DFT results

PBEsol on HSE06 geometries predicts that the model's 78 C atoms bonded to four Si in the 3C-SiC in a stack of SiO2 on 3C-SiC(001) (remark: atoms' shifts narrowly missed their lab check; one small model of the interface) has a mean initial-state C 1s binding-energy shift (relative to the mean line inside the 3C-SiC) of -0.03 eV, a lowest initial-state C 1s binding-energy shift (relative to the mean line inside the 3C-SiC) of -0.50 eV and a highest initial-state C 1s binding-energy shift (relative to the mean line inside the 3C-SiC) of 0.49 eV. PBEsol on HSE06 geometries gives the model's 60 C atoms bonded to four Si in the 4H-SiC in a stack of Al2O3/4H-SiC(0001) (remark: atoms' shifts narrowly missed their lab check; one small model of the interface) a mean initial-state C 1s binding-energy shift (relative to the mean line inside the 4H-SiC) of -0.06 eV, a lowest initial-state C 1s binding-energy shift (relative to the mean line inside the 4H-SiC) of -0.50 eV and a highest initial-state C 1s binding-energy shift (relative to the mean line inside the 4H-SiC) of 0.20 eV.